{"formula": "Sr4Pd4SbAs3", "sg": "Imm2, orthorhombic", "xc": "hybrid DFT (HSE06)", "formation energy per atom [eV atom⁻¹]": -1.09}